Simulation summary

At the GGA-PBEsol level, a neutral Br monovacancy in bromargyrite (silver bromide) (32-atom cell, Ag-rich) shows a ΔE_f of 0.70 eV. According to LDA, a neutral Ge-on-Bi antisite (site 2 of 2) in Bi2 Ge1 Te4 (R3m, #160) (28-atom cell, from the pure elements) (remark: doubtful: it includes the strain energy of another functional's geometry) has a ΔE_f of 0.49 eV.